Relaxed structures from a DFT study of a neutral B atom on In's site in H-covered InP(001)-2×2

They can include metastable forms and reference structures, such as a clean host or a free molecule. Learned potentials proposed many of the starting structures, and made any amorphous part.

A slab (BH16In55P64), relaxed in r2SCAN+rVV10 with the first 28 atoms held:
136
Lattice="11.7716 0 0 0 11.7716 0 0 0 35" pbc="T T F"
H 0.703 0.703 6
H 6.588 0.703 6
H 2.24 2.24 6
H 8.126 2.24 6
H 5.183 5.183 6
H 11.069 5.183 6
H 0.703 6.588 6
H 6.588 6.588 6
H 2.24 8.126 6
H 8.126 8.126 6
H 5.183 11.069 6
H 11.069 11.069 6
P 1.472 1.472 6.929
P 7.357 1.472 6.929
P 4.414 4.414 6.929
P 10.3 4.414 6.929
P 1.472 7.357 6.929
P 7.357 7.357 6.929
P 4.414 10.3 6.929
P 10.3 10.3 6.929
In 2.943 0 8.4
In 8.829 0 8.4
In 0 2.943 8.4
In 5.886 2.943 8.4
In 2.943 5.886 8.4
In 8.829 5.886 8.4
In 0 8.829 8.4
In 5.886 8.829 8.4
P 4.41 1.505 9.872
P 10.287 1.513 9.873
P 1.506 4.41 9.873
P 7.398 4.402 9.871
P 4.402 7.397 9.873
P 10.295 7.392 9.872
P 1.512 10.288 9.872
P 7.391 10.296 9.873
In 0.031 0.031 11.3
In 5.918 0.034 11.324
In 0.033 5.919 11.322
In 5.918 5.916 11.301
In 3.011 3.009 11.37
In 8.894 3.01 11.391
In 3.008 8.895 11.39
In 8.896 8.897 11.37
P 1.509 1.506 12.777
P 7.391 1.513 12.814
P 4.48 4.471 12.826
P 1.508 7.396 12.813
P 7.396 7.392 12.777
P 10.361 10.362 12.827
P 10.361 4.477 12.853
P 4.474 10.362 12.853
In 8.874 0.049 14.288
In 2.968 0.065 14.288
In 0.066 2.968 14.282
In 5.931 2.991 14.303
In 2.994 5.929 14.285
In 8.857 5.955 14.289
In 0.044 8.877 14.294
In 5.952 8.854 14.282
P 4.434 1.534 15.768
P 10.363 1.506 15.757
P 1.542 4.436 15.751
P 7.394 4.483 15.768
P 4.481 7.385 15.755
P 10.322 7.427 15.767
P 7.422 10.325 15.752
P 1.501 10.366 15.765
In 5.925 0.03 17.181
In 8.89 3 17.192
In 0.049 5.924 17.169
In 2.997 8.875 17.178
In 0.037 0.049 17.277
In 2.981 2.989 17.287
In 5.937 5.94 17.281
In 8.873 8.889 17.284
P 7.41 1.508 18.613
P 1.521 7.398 18.621
P 4.462 10.33 18.649
P 10.368 4.465 18.65
P 1.495 1.526 18.777
P 4.468 4.457 18.758
P 7.396 7.428 18.778
P 10.341 10.357 18.776
In 5.982 2.926 20.149
In 8.825 0.107 20.183
In 11.764 3.033 20.221
In 8.938 5.919 20.156
In 2.956 5.978 20.153
In 0.091 8.823 20.152
In 5.883 8.926 20.222
In 3.014 11.765 20.155
P 4.541 1.411 21.606
P 7.503 4.382 21.577
P 1.571 10.268 21.631
P 10.222 1.616 21.693
P 1.491 4.533 21.653
P 4.385 7.441 21.67
P 10.43 7.351 21.653
P 7.311 10.473 21.676
In 0.011 0.031 22.903
In 3.034 2.96 22.901
In 5.954 5.864 22.894
In 8.873 8.917 22.907
In 8.784 3.032 23.346
In 0.075 5.93 23.275
In 2.974 8.883 23.278
In 5.921 0.112 23.359
P 7.443 7.358 24.242
P 1.543 1.477 24.254
P 4.643 4.261 24.34
P 10.237 10.454 24.347
P 10.412 4.434 24.824
P 1.512 7.419 24.844
P 4.5 10.269 24.839
P 7.087 1.844 24.97
B 5.621 3.25 25.738
In 3.063 0.343 25.941
In 3.28 5.808 25.903
In 0.205 2.719 26.004
In 8.794 6.09 25.968
In 6.032 8.49 26.001
In 11.515 9.009 26.025
In 8.99 0.132 26.086
P 6.562 4.787 26.776
P 4.319 2.341 27.034
P 2.482 3.63 27.068
P 8.105 9.597 27.174
P 0.818 11.176 27.173
P 5.215 6.478 27.423
P 10.997 0.939 27.549
P 9.648 8.01 27.517
H 6.812 4.227 28.052
H 2.342 3.895 28.451
H 7.732 9.853 28.516
H 1.097 10.814 28.513

A slab (BH16In55P64), relaxed in r2SCAN+rVV10 with the first 28 atoms held:
136
Lattice="11.7716 0 0 0 11.7716 0 0 0 35" pbc="T T F"
H 0.703 0.703 6
H 6.588 0.703 6
H 2.24 2.24 6
H 8.126 2.24 6
H 5.183 5.183 6
H 11.069 5.183 6
H 0.703 6.588 6
H 6.588 6.588 6
H 2.24 8.126 6
H 8.126 8.126 6
H 5.183 11.069 6
H 11.069 11.069 6
P 1.472 1.472 6.929
P 7.357 1.472 6.929
P 4.414 4.414 6.929
P 10.3 4.414 6.929
P 1.472 7.357 6.929
P 7.357 7.357 6.929
P 4.414 10.3 6.929
P 10.3 10.3 6.929
In 2.943 0 8.4
In 8.829 0 8.4
In 0 2.943 8.4
In 5.886 2.943 8.4
In 2.943 5.886 8.4
In 8.829 5.886 8.4
In 0 8.829 8.4
In 5.886 8.829 8.4
P 4.408 1.506 9.871
P 10.289 1.511 9.873
P 1.507 4.408 9.871
P 7.394 4.407 9.875
P 4.407 7.393 9.875
P 10.294 7.393 9.871
P 1.511 10.289 9.873
P 7.393 10.294 9.871
In 0.032 0.032 11.307
In 5.918 0.032 11.315
In 0.032 5.917 11.315
In 5.918 5.918 11.319
In 3.008 3.008 11.372
In 8.893 3.011 11.385
In 3.011 8.893 11.385
In 8.896 8.896 11.372
P 1.509 1.509 12.787
P 7.392 1.508 12.802
P 4.469 4.469 12.836
P 10.362 4.477 12.845
P 1.508 7.392 12.801
P 7.4 7.4 12.793
P 4.477 10.361 12.845
P 10.36 10.36 12.831
In 2.977 0.06 14.285
In 8.871 0.051 14.287
In 0.059 2.975 14.287
In 5.928 2.974 14.291
In 2.975 5.929 14.292
In 8.872 5.955 14.291
In 0.05 8.87 14.286
In 5.953 8.871 14.292
P 7.394 4.47 15.738
P 4.471 7.394 15.742
P 4.448 1.514 15.774
P 10.357 1.508 15.758
P 1.513 4.447 15.772
P 10.351 7.417 15.774
P 1.509 10.356 15.754
P 7.417 10.351 15.772
In 5.931 0.044 17.242
In 8.873 2.998 17.184
In 0.045 5.929 17.242
In 5.932 5.928 17.235
In 2.995 8.876 17.185
In 0.047 0.042 17.255
In 2.982 2.983 17.256
In 8.888 8.889 17.256
P 1.514 1.511 18.745
P 7.386 1.578 18.674
P 4.461 4.459 18.713
P 10.287 4.479 18.681
P 1.577 7.387 18.674
P 7.407 7.405 18.706
P 4.478 10.288 18.681
P 10.354 10.351 18.752
In 3.042 0.005 20.146
In 8.833 0.102 20.14
In 11.766 3.03 20.14
In 0.091 8.821 20.146
In 5.964 3.046 20.211
In 8.817 5.905 20.211
In 3.056 5.973 20.207
In 5.896 8.807 20.207
P 4.547 1.455 21.603
P 10.225 1.64 21.611
P 1.458 4.543 21.572
P 10.411 7.318 21.603
P 1.636 10.229 21.595
P 7.322 10.408 21.572
P 7.18 4.685 21.799
P 4.683 7.183 21.815
In 0.05 0.043 22.827
In 3.098 3.114 22.843
In 8.752 8.767 22.843
B 5.939 5.926 22.886
In 5.95 0.031 23.22
In 8.759 3.106 23.188
In 0.062 5.914 23.22
In 3.081 8.785 23.189
P 4.731 4.732 24.002
P 7.133 7.134 24.002
P 1.562 1.567 24.159
P 10.298 10.303 24.159
P 7.416 1.531 24.739
P 10.334 4.449 24.74
P 1.535 7.403 24.741
P 4.462 10.33 24.742
In 5.725 3.161 25.803
In 3.337 5.903 25.824
In 8.704 6.141 25.803
In 5.962 8.527 25.824
In 2.922 0.305 25.882
In 0.118 2.724 25.893
In 11.561 8.943 25.882
In 9.14 11.747 25.893
P 2.314 3.758 26.938
P 8.107 9.551 26.938
P 6.639 5.226 27.125
P 0.774 11.091 27.06
P 3.884 2.215 27.297
P 9.65 7.982 27.297
P 10.988 0.877 27.43
P 5.082 6.783 27.483
H 2.057 4.178 28.266
H 7.687 9.808 28.266
H 1.112 10.753 28.392
H 6.986 4.879 28.452

A slab (BH16In55P64), relaxed in r2SCAN+rVV10 with the first 28 atoms held:
136
Lattice="11.7716 0 0 0 11.7716 0 0 0 35" pbc="T T F"
H 0.703 0.703 6
H 6.588 0.703 6
H 2.24 2.24 6
H 8.126 2.24 6
H 5.183 5.183 6
H 11.069 5.183 6
H 0.703 6.588 6
H 6.588 6.588 6
H 2.24 8.126 6
H 8.126 8.126 6
H 5.183 11.069 6
H 11.069 11.069 6
P 1.472 1.472 6.929
P 7.357 1.472 6.929
P 4.414 4.414 6.929
P 10.3 4.414 6.929
P 1.472 7.357 6.929
P 7.357 7.357 6.929
P 4.414 10.3 6.929
P 10.3 10.3 6.929
In 2.943 0 8.4
In 8.829 0 8.4
In 0 2.943 8.4
In 5.886 2.943 8.4
In 2.943 5.886 8.4
In 8.829 5.886 8.4
In 0 8.829 8.4
In 5.886 8.829 8.4
P 4.411 1.503 9.87
P 10.285 1.515 9.875
P 1.504 4.411 9.87
P 7.401 4.399 9.875
P 4.401 7.399 9.874
P 10.297 7.389 9.87
P 1.514 10.287 9.874
P 7.389 10.297 9.87
In 0.031 0.033 11.299
In 5.916 0.03 11.324
In 0.034 5.919 11.324
In 5.919 5.917 11.299
In 3.009 3.009 11.361
In 8.895 3.009 11.404
In 3.009 8.895 11.397
In 8.895 8.895 11.361
P 1.511 1.51 12.772
P 7.388 1.502 12.82
P 4.472 4.473 12.816
P 1.507 7.393 12.819
P 7.396 7.397 12.772
P 10.359 10.358 12.816
P 10.368 4.482 12.863
P 4.477 10.362 12.862
In 8.874 0.029 14.289
In 2.968 0.075 14.288
In 0.082 2.972 14.288
In 5.914 2.987 14.288
In 2.994 5.923 14.29
In 8.859 5.968 14.288
In 0.036 8.878 14.289
In 5.96 8.852 14.289
P 10.367 1.498 15.736
P 7.383 4.481 15.732
P 1.49 10.375 15.749
P 4.42 1.549 15.779
P 1.56 4.428 15.777
P 4.489 7.376 15.754
P 10.315 7.445 15.779
P 7.436 10.305 15.777
In 8.877 2.994 17.139
In 2.991 8.88 17.143
In 5.932 0.044 17.16
In 0.044 5.927 17.16
In 0.035 0.053 17.272
In 2.992 2.993 17.349
In 5.942 5.918 17.272
In 8.877 8.878 17.348
P 7.414 1.529 18.592
P 10.336 4.451 18.599
P 1.522 7.409 18.59
P 4.456 10.343 18.597
P 1.451 1.532 18.806
P 4.53 4.446 18.813
P 7.42 7.335 18.807
P 10.333 10.414 18.812
In 3.025 -0.001 20.123
In 2.963 5.994 20.119
In 0.097 8.837 20.122
In 5.874 8.899 20.12
In 8.822 0.204 20.223
In 6.081 2.926 20.227
In 11.664 3.041 20.224
In 8.936 5.787 20.228
P 1.438 4.547 21.548
P 7.319 10.427 21.548
P 4.538 1.435 21.577
P 10.43 7.327 21.577
P 4.423 7.441 21.606
P 1.561 10.304 21.588
P 7.72 4.144 21.838
P 10.034 1.83 21.855
In 11.742 0.122 22.809
In 2.981 3.002 22.796
In 6.028 5.836 22.812
In 8.864 8.885 22.796
B 8.867 2.998 23.148
In 6.022 0.112 23.198
In 11.753 5.842 23.198
In 2.982 8.883 23.219
P 1.546 1.489 24.168
P 4.432 4.498 24.169
P 7.367 7.433 24.168
P 10.376 10.318 24.169
P 7.663 1.787 24.425
P 10.077 4.202 24.425
P 1.483 7.356 24.746
P 4.509 10.382 24.747
In 9.158 0.051 25.784
In 0.042 2.706 25.783
In 5.758 3.084 25.779
In 8.78 6.107 25.779
In 2.926 0.289 25.918
In 3.244 5.87 25.935
In 5.995 8.621 25.934
In 11.576 8.938 25.918
P 2.248 3.688 26.993
P 6.655 5.21 27.042
P 8.176 9.617 26.993
P 0.754 11.111 27.076
P 3.877 2.176 27.344
P 9.688 7.988 27.343
P 10.961 0.903 27.398
P 5.103 6.762 27.457
H 1.932 3.983 28.342
H 7.882 9.933 28.341
H 7.014 4.851 28.363
H 1.067 10.798 28.42

A slab (BH16In55P64), relaxed in r2SCAN+rVV10 with the first 28 atoms held:
136
Lattice="11.7716 0 0 0 11.7716 0 0 0 35" pbc="T T F"
H 0.703 0.703 6
H 6.588 0.703 6
H 2.24 2.24 6
H 8.126 2.24 6
H 5.183 5.183 6
H 11.069 5.183 6
H 0.703 6.588 6
H 6.588 6.588 6
H 2.24 8.126 6
H 8.126 8.126 6
H 5.183 11.069 6
H 11.069 11.069 6
P 1.472 1.472 6.929
P 7.357 1.472 6.929
P 4.414 4.414 6.929
P 10.3 4.414 6.929
P 1.472 7.357 6.929
P 7.357 7.357 6.929
P 4.414 10.3 6.929
P 10.3 10.3 6.929
In 2.943 0 8.4
In 8.829 0 8.4
In 0 2.943 8.4
In 5.886 2.943 8.4
In 2.943 5.886 8.4
In 8.829 5.886 8.4
In 0 8.829 8.4
In 5.886 8.829 8.4
P 4.406 1.502 9.877
P 10.289 1.514 9.868
P 1.505 4.408 9.868
P 7.401 4.407 9.878
P 4.403 7.399 9.868
P 10.296 7.39 9.876
P 1.513 10.289 9.876
P 7.39 10.293 9.867
In 0.03 0.037 11.3
In 5.914 0.02 11.322
In 0.036 5.912 11.322
In 5.923 5.932 11.304
In 2.995 3.003 11.373
In 8.907 3.014 11.39
In 3.014 8.892 11.389
In 8.89 8.896 11.369
P 1.485 1.515 12.797
P 7.398 1.505 12.788
P 4.472 4.478 12.802
P 1.516 7.386 12.805
P 7.387 7.416 12.798
P 10.353 10.368 12.817
P 10.381 4.467 12.867
P 4.483 10.341 12.867
In 5.93 2.989 14.249
In 2.967 0.059 14.269
In 8.87 0.052 14.281
In 3 5.923 14.283
In 8.863 5.956 14.27
In 0.044 8.876 14.26
In 0.06 2.966 14.35
In 5.954 8.861 14.35
P 4.445 1.541 15.715
P 7.386 4.471 15.712
P 10.33 7.432 15.736
P 1.495 10.357 15.732
P 10.294 1.515 15.802
P 1.601 4.42 15.791
P 4.496 7.326 15.794
P 7.411 10.394 15.8
In 0.059 5.929 17.132
In 2.99 8.865 17.139
In 0.032 0.038 17.238
In 5.927 0.151 17.23
In 8.769 2.997 17.236
In 8.88 8.893 17.247
In 3.092 2.978 17.321
In 5.947 5.827 17.313
P 10.344 4.459 18.564
P 1.576 7.344 18.587
P 4.464 10.352 18.563
P 1.518 1.521 18.698
P 7.398 7.401 18.699
P 10.311 10.386 18.739
P 7.137 1.784 18.833
P 4.729 4.195 18.94
In 3.137 0.107 20.073
In 8.745 0.189 20.087
B 5.973 2.948 20.074
In 0.001 3.035 20.084
In 8.826 5.796 20.074
In 3.055 5.88 20.088
In 0.102 8.809 20.074
In 5.874 8.91 20.084
P 4.793 1.728 21.273
P 7.198 4.132 21.257
P 10.271 1.597 21.545
P 1.452 4.536 21.524
P 10.384 7.276 21.502
P 1.647 10.309 21.476
P 7.324 10.423 21.516
P 4.386 7.47 21.552
In 3.084 3.012 22.691
In 5.925 5.821 22.693
In 0.073 0.029 22.759
In 8.873 8.866 22.756
In 5.954 0.155 23.063
In 8.743 2.993 23.064
In 0.046 5.926 23.158
In 2.968 8.903 23.161
P 1.612 1.506 24.075
P 7.417 7.31 24.073
P 10.355 10.336 24.139
P 4.454 4.467 24.19
P 10.287 4.437 24.627
P 4.489 10.405 24.629
P 7.383 1.539 24.724
P 1.508 7.413 24.712
In 0.138 2.731 25.756
In 6.012 8.606 25.757
In 2.942 0.309 25.873
In 5.661 3.074 25.922
In 3.235 5.883 25.898
In 8.804 6.173 25.868
In 11.557 8.948 25.886
In 9.133 11.753 25.851
P 2.239 3.72 27.02
P 8.142 9.583 26.974
P 0.776 11.111 27.015
P 6.638 5.244 27.057
P 11.002 0.92 27.331
P 3.796 2.165 27.428
P 5.095 6.832 27.379
P 9.697 8.033 27.389
H 1.843 4.021 28.345
H 7.739 9.892 28.296
H 6.968 4.948 28.401
H 1.1 10.806 28.359

A slab (BH16In55P64), relaxed in r2SCAN+rVV10 with the first 28 atoms held:
136
Lattice="11.7716 0 0 0 11.7716 0 0 0 35" pbc="T T F"
H 0.703 0.703 6
H 6.588 0.703 6
H 2.24 2.24 6
H 8.126 2.24 6
H 5.183 5.183 6
H 11.069 5.183 6
H 0.703 6.588 6
H 6.588 6.588 6
H 2.24 8.126 6
H 8.126 8.126 6
H 5.183 11.069 6
H 11.069 11.069 6
P 1.472 1.472 6.929
P 7.357 1.472 6.929
P 4.414 4.414 6.929
P 10.3 4.414 6.929
P 1.472 7.357 6.929
P 7.357 7.357 6.929
P 4.414 10.3 6.929
P 10.3 10.3 6.929
In 2.943 0 8.4
In 8.829 0 8.4
In 0 2.943 8.4
In 5.886 2.943 8.4
In 2.943 5.886 8.4
In 8.829 5.886 8.4
In 0 8.829 8.4
In 5.886 8.829 8.4
P 4.419 1.49 9.882
P 10.281 1.519 9.868
P 1.49 4.419 9.882
P 7.4 4.4 9.858
P 4.4 7.4 9.859
P 10.312 7.382 9.883
P 1.519 10.281 9.868
P 7.382 10.312 9.882
In 0.032 0.031 11.274
In 5.918 5.918 11.27
In 5.92 0.033 11.379
In 3.005 3.005 11.35
In 8.89 3.016 11.386
In 0.034 5.919 11.378
In 3.016 8.89 11.386
In 8.898 8.898 11.351
P 7.39 7.389 12.738
P 1.502 1.502 12.751
P 7.377 1.574 12.849
P 4.479 4.479 12.781
P 1.573 7.377 12.849
P 10.367 10.366 12.796
P 10.297 4.493 12.891
P 4.493 10.297 12.891
In 2.967 0.052 14.244
In 8.882 0.061 14.245
In 0.051 2.966 14.243
In 0.059 8.881 14.246
In 5.922 3.097 14.338
In 3.098 5.923 14.338
In 8.753 5.962 14.336
In 5.962 8.751 14.335
P 4.44 1.542 15.688
P 10.318 1.549 15.722
P 1.542 4.439 15.684
P 10.324 7.426 15.688
P 1.549 10.318 15.719
P 7.426 10.323 15.684
P 7.13 4.738 15.953
P 4.738 7.13 15.954
In 5.932 0.043 17.081
In 8.783 3.089 17.099
In 0.046 5.928 17.081
In 3.087 8.785 17.099
In 0.047 0.044 17.185
In 3.084 3.086 17.182
B 5.933 5.932 17.168
In 8.786 8.788 17.183
P 4.731 4.731 18.379
P 7.137 7.137 18.376
P 7.404 1.517 18.515
P 10.349 4.463 18.523
P 1.518 7.403 18.515
P 4.464 10.348 18.523
P 1.563 1.563 18.625
P 10.304 10.304 18.631
In 5.984 3.048 19.936
In 8.817 5.885 19.938
In 3.059 5.995 19.938
In 5.874 8.806 19.94
In 3.039 0.022 20.033
In 8.836 0.086 20.034
In 0.012 3.028 20.035
In 0.076 8.824 20.032
P 4.558 1.51 21.431
P 1.51 4.558 21.407
P 10.357 7.309 21.431
P 7.309 10.358 21.407
P 10.276 1.591 21.503
P 7.477 4.389 21.49
P 4.391 7.475 21.515
P 1.592 10.274 21.476
In 2.989 3.006 22.735
In 8.861 8.879 22.735
In 0.057 0.037 22.758
In 5.942 5.923 22.768
In 5.945 0.034 23.063
In 8.867 3 23.141
In 0.061 5.921 23.063
In 2.975 8.892 23.14
P 1.528 1.527 24.13
P 4.459 4.457 24.148
P 7.41 7.408 24.147
P 10.34 10.338 24.132
P 7.396 1.5 24.668
P 10.367 4.471 24.668
P 1.502 7.395 24.668
P 4.472 10.365 24.668
In 2.927 0.311 25.862
In 0.124 2.738 25.86
In 5.675 3.05 25.866
In 3.238 5.862 25.864
In 8.816 6.192 25.866
In 6.005 8.628 25.864
In 11.556 8.939 25.862
In 9.128 11.742 25.861
P 2.272 3.708 27.041
P 6.654 5.212 27.026
P 8.158 9.594 27.04
P 0.768 11.098 27.016
P 10.979 0.887 27.381
P 3.832 2.147 27.405
P 5.092 6.775 27.388
P 9.719 8.035 27.405
H 1.936 4.038 28.375
H 6.982 4.885 28.363
H 7.828 9.93 28.375
H 1.1 10.767 28.352

A slab (BH16In55P64), relaxed in r2SCAN+rVV10 with the first 28 atoms held:
136
Lattice="11.7716 0 0 0 11.7716 0 0 0 35" pbc="T T F"
H 0.703 0.703 6
H 6.588 0.703 6
H 2.24 2.24 6
H 8.126 2.24 6
H 5.183 5.183 6
H 11.069 5.183 6
H 0.703 6.588 6
H 6.588 6.588 6
H 2.24 8.126 6
H 8.126 8.126 6
H 5.183 11.069 6
H 11.069 11.069 6
P 1.472 1.472 6.929
P 7.357 1.472 6.929
P 4.414 4.414 6.929
P 10.3 4.414 6.929
P 1.472 7.357 6.929
P 7.357 7.357 6.929
P 4.414 10.3 6.929
P 10.3 10.3 6.929
In 2.943 0 8.4
In 8.829 0 8.4
In 0 2.943 8.4
In 5.886 2.943 8.4
In 2.943 5.886 8.4
In 8.829 5.886 8.4
In 0 8.829 8.4
In 5.886 8.829 8.4
P 4.392 1.514 9.88
P 10.29 1.509 9.859
P 1.522 4.401 9.881
P 7.395 4.404 9.859
P 4.408 7.392 9.869
P 10.287 7.408 9.881
P 1.507 10.294 9.868
P 7.4 10.278 9.88
In 0.027 0.036 11.299
In 5.911 0.025 11.299
In 0.038 5.923 11.299
In 5.922 5.912 11.299
In 3.009 3.008 11.422
In 8.894 3.008 11.36
In 3.009 8.895 11.367
In 8.894 8.894 11.422
P 1.445 1.526 12.815
P 7.394 1.508 12.763
P 10.36 4.474 12.807
P 7.412 7.331 12.815
P 1.512 7.398 12.785
P 4.47 10.356 12.829
P 4.537 4.457 12.859
P 10.343 10.422 12.858
In 2.958 0.065 14.248
In 3.002 5.931 14.247
In 5.949 8.842 14.248
In 0.044 8.887 14.247
In 8.867 0.148 14.329
In 6.033 2.98 14.329
In 11.731 2.977 14.33
In 8.864 5.846 14.331
P 4.443 1.544 15.691
P 1.534 4.433 15.687
P 4.523 7.339 15.721
P 10.319 7.42 15.691
P 7.43 10.328 15.687
P 1.453 10.409 15.718
P 10.087 1.774 15.941
P 7.66 4.201 15.939
In 6.033 0.145 17.079
B 8.875 2.99 17.104
In 11.713 5.824 17.078
In 2.99 8.878 17.087
In 11.716 0.141 17.184
In 2.99 2.993 17.194
In 6.03 5.827 17.184
In 8.876 8.879 17.194
P 7.669 1.781 18.272
P 10.08 4.193 18.275
P 1.469 7.354 18.473
P 4.509 10.394 18.48
P 1.509 1.518 18.651
P 4.468 4.46 18.658
P 7.403 7.395 18.651
P 10.345 10.354 18.658
In 8.846 0.201 19.943
In 6.076 2.949 19.941
In 11.663 3.014 19.942
In 8.912 5.788 19.94
In 3.05 0 20.02
In 2.934 5.991 20.021
In 0.094 8.809 20.019
In 5.875 8.925 20.021
P 4.598 1.457 21.423
P 1.378 4.52 21.398
P 10.405 7.264 21.422
P 7.342 10.484 21.398
P 10.267 1.596 21.521
P 7.482 4.38 21.495
P 4.375 7.487 21.493
P 1.602 10.26 21.466
In 2.979 2.997 22.647
In 8.867 8.883 22.647
In 0.061 0.028 22.74
In 5.932 5.929 22.74
In 5.954 0.042 23.104
In 0.048 5.907 23.104
In 2.974 8.888 23.14
In 8.861 3.002 23.152
P 1.546 1.523 24.096
P 4.429 4.454 24.096
P 7.409 7.433 24.095
P 10.339 10.316 24.096
P 7.396 1.512 24.686
P 10.35 4.466 24.687
P 1.504 7.391 24.667
P 4.471 10.358 24.668
In 2.929 0.313 25.844
In 0.133 2.729 25.832
In 5.655 3.061 25.834
In 3.235 5.855 25.842
In 8.801 6.208 25.834
In 6.007 8.626 25.842
In 11.55 8.933 25.844
In 9.133 11.729 25.832
P 2.269 3.706 27.021
P 6.643 5.218 26.982
P 8.156 9.593 27.021
P 0.773 11.089 26.989
P 10.985 0.877 27.346
P 3.831 2.151 27.387
P 5.085 6.776 27.357
P 9.711 8.031 27.387
H 6.982 4.879 28.314
H 1.104 10.758 28.325
H 1.926 4.036 28.354
H 7.826 9.937 28.354

A slab (BH16In55P64), relaxed in r2SCAN+rVV10 with the first 28 atoms held:
136
Lattice="11.7716 0 0 0 11.7716 0 0 0 35" pbc="T T F"
H 0.703 0.703 6
H 6.588 0.703 6
H 2.24 2.24 6
H 8.126 2.24 6
H 5.183 5.183 6
H 11.069 5.183 6
H 0.703 6.588 6
H 6.588 6.588 6
H 2.24 8.126 6
H 8.126 8.126 6
H 5.183 11.069 6
H 11.069 11.069 6
P 1.472 1.472 6.929
P 7.357 1.472 6.929
P 4.414 4.414 6.929
P 10.3 4.414 6.929
P 1.472 7.357 6.929
P 7.357 7.357 6.929
P 4.414 10.3 6.929
P 10.3 10.3 6.929
In 2.943 0 8.4
In 8.829 0 8.4
In 0 2.943 8.4
In 5.886 2.943 8.4
In 2.943 5.886 8.4
In 8.829 5.886 8.4
In 0 8.829 8.4
In 5.886 8.829 8.4
P 4.407 1.509 9.849
P 7.397 4.398 9.848
P 10.238 1.537 9.89
P 1.554 4.387 9.892
P 4.431 7.346 9.892
P 10.295 7.394 9.858
P 1.511 10.284 9.858
P 7.361 10.354 9.895
In 0.015 0.037 11.257
In 5.92 5.823 11.35
In 0.046 5.911 11.281
In 3.019 8.879 11.349
In 8.884 8.913 11.326
In 5.913 0.131 11.374
In 3.097 3.009 11.413
In 8.804 3.011 11.435
P 1.509 1.512 12.709
P 7.388 7.392 12.712
P 10.361 4.47 12.789
P 1.556 7.346 12.765
P 4.48 10.36 12.791
P 10.308 10.412 12.779
P 7.133 1.778 13.001
P 4.732 4.211 13.005
In 8.781 0.143 14.206
In 3.067 0.165 14.187
In 0.065 2.964 14.203
B 5.925 2.998 14.19
In 3.086 5.835 14.201
In 8.759 5.854 14.188
In 0.042 8.879 14.184
In 5.954 8.855 14.206
P 4.711 1.804 15.381
P 7.124 4.206 15.38
P 1.543 4.437 15.646
P 10.279 7.382 15.607
P 7.427 10.33 15.65
P 1.545 10.409 15.604
P 10.359 1.501 15.655
P 4.477 7.382 15.65
In 5.942 0.15 16.946
In 3.103 3.002 17.049
In 8.77 2.983 16.955
In 5.922 5.818 17.043
In 0.031 5.934 17.029
In 2.985 8.894 17.038
In 0.061 0.035 17.133
In 8.885 8.865 17.14
P 10.279 4.45 18.409
P 4.476 10.417 18.409
P 1.584 1.534 18.538
P 7.399 1.519 18.496
P 7.387 7.337 18.538
P 1.509 7.409 18.47
P 4.471 4.454 18.633
P 10.358 10.339 18.618
In 11.767 3.027 19.916
In 5.884 8.916 19.917
In 3.048 0.015 19.992
In 8.842 0.091 20.007
In 5.975 2.935 20.032
In 8.917 5.886 19.992
In 2.945 5.988 20.001
In 0.09 8.82 20.021
P 1.417 4.529 21.422
P 4.394 7.505 21.447
P 7.318 10.4 21.427
P 4.532 1.437 21.496
P 10.294 1.604 21.451
P 7.486 4.388 21.47
P 10.414 7.317 21.479
P 1.606 10.278 21.452
In 0.06 0.045 22.724
In 2.961 3.003 22.718
In 5.937 5.942 22.718
In 8.859 8.879 22.725
In 5.949 0.014 23.114
In 8.881 2.999 23.114
In 0.057 5.907 23.115
In 2.988 8.891 23.115
P 1.515 1.521 24.129
P 4.447 4.474 24.103
P 7.4 7.406 24.13
P 10.343 10.351 24.11
P 7.411 1.51 24.661
P 10.352 4.456 24.685
P 1.52 7.401 24.663
P 4.466 10.342 24.684
In 5.673 3.063 25.822
In 11.56 8.946 25.839
In 2.923 0.305 25.853
In 0.118 2.728 25.867
In 3.246 5.863 25.853
In 8.805 6.188 25.854
In 6.004 8.614 25.867
In 9.136 11.745 25.853
P 2.276 3.708 27.021
P 6.651 5.205 27.01
P 8.161 9.593 27.023
P 0.769 11.093 27.015
P 10.979 0.878 27.39
P 3.843 2.152 27.373
P 5.092 6.763 27.389
P 9.724 8.033 27.379
H 6.977 4.852 28.342
H 1.101 10.75 28.347
H 1.954 4.041 28.359
H 7.838 9.929 28.359
